Simulation summary

Si: silicon with 1 F, 1 Sb and 1 Si added, structure 2a0006 by PBEsol => energy change from the start -0.20 eV
HfO2: the (−111) surface of monoclinic HfO2 with 1 C, 2 F and 3 H added, structure e04a13 by DFT-r2SCAN => energy change from the start -7.04 eV